Au2Al in Pnma, (001) surface, 17.7 Å film by MS-B86bl → work function 4.83 eV
MoIr2 intermetallic in I4_1/amd, (101)-oriented surface, 7.6 Å thick film by r²SCAN+SOC → work function 4.88 eV
La2PdAl2 intermetallic in C2/m, (001)-oriented surface, 9.2 Å thick film by PBEsol (remark: doubtful: the cells may differ in a second way, such as a distortion that only some of them made, so their differences needn't come from the stated change) → work function 2.99 eV
SbSe2 in P-3m1, two-dimensional crystal, 1-layer by rVV10 → work function 5.57 eV